Simulation summary

According to PBEsol, a Rb_Ba center in cubic Ba₂HfTaO₆ (Fm3̄m) (sublattice concentration 1/8) has a N(E) within ~0.4 eV of EF of 0.162 states/eV per atom.